Calculated properties

Calculations on Ca2BN2H [Pnma] (gap: HSE06, wavelength: 589, thickness: 500) with an independent-particle absorption spectrum (r2SCAN, shifted to HSE06's gap) yield a calculated energy of the absorption threshold above the fundamental gap of 0.79 eV, a refractive index at a wavelength of 589 nm of 1.99 and a Δn(589 nm) of 0.213.

With r2SCAN+rVV10, we obtain for CsY10O10 [I4/mmm] (remark: the magnetic order is undecided) a largest atom-resolved magnetic moment of 0.06 μ_B, a μ_0M_s of 0.01 T and a Fermi-level spin polarization magnitude of 0.00 %.

With DFT (r2SCAN), we obtain for the (112) surface of MnAuHg [P4/nmm] a workfunction of 4.2 eV.

With r2SCAN+rVV10, we obtain for ScCr5Te9 [P-3] a mass density of 6.15 g cm⁻³, a decomposition energy (negative if stable) of 6 meV atom⁻¹, a crystal binding energy relative to isolated atoms of 3.65 eV per atom and a N(EF) of 0.17 per eV per atom.

With r2SCAN+rVV10, we obtain for Rb9Sc8O16 [Pmm2] a magnetization M of 0.0 μ_B/atom.

Calculations on Sn5Te6 [R-3m] with DFT (r2SCAN) yield a ΔEf of -0.2 eV per atom.

With hybrid DFT (HSE06), we obtain for cubic CdO2 [Pa-3] a calculated Eg^dir of 3.08 eV, a calculated energy gap including spin-orbit interaction of 3.06 eV, a mass density of 6.38 g cm⁻³ and a decomposition energy (negative if stable) of 177 meV atom⁻¹.

Calculations on Pr2SeS2 [Pnma] with the study of doping limits (r2SCAN, against HSE06's band edges) yield an n-type doping limit (E_CBM − EF) of -1.63 eV and a p-type Fermi-level pinning energy above the valence-band maximum of 0.06 eV.

With hybrid DFT (HSE06), we obtain for SrMgSi [Pnma] a calculated Eg^dir of 0.40 eV and a calculated energy gap including spin-orbit interaction of 0.35 eV.

Calculations on BiSbSe3 [R3m] with HSE06 with spin-orbit coupling yield a calculated E_gap of 0.1 eV.

With hybrid DFT (HSE06), we obtain for AgAuAl2O4 [P2/m] a calculated E_gap of 2.0 eV.

Calculations on the ScInSiO5(100) surface [Pnma] with DFT (r2SCAN) yield a specific surface energy of 0.9 J/m².